Computed values

Q: What does PBEsol give for CuAg5Sn2 (Pm, no. 6) (uniaxial strain ∥ [001]: -1.5%)?
A: The density of states within about 0.2 eV of the Fermi level is 0.264 states/eV per atom.

Task: estimate the PBEsol+SOC result for LuCuCoP2 (I-4m2, no. 119) (constrained to the LaCuCoP2 lattice).
Answer: density of states within about 0.2 eV of the Fermi level 0.377 states/eV per atom

Q: What does vdW-DF give for Ga3PAs2 (P-3m1, no. 164)?
A: The density of states within about 0.2 eV of the Fermi level is 0.545 states/eV per atom.

Q: What does r²SCAN-L give for B1 yttrium antimonide?
A: The density of states within about 0.2 eV of the Fermi level is 0.117 states/eV per atom.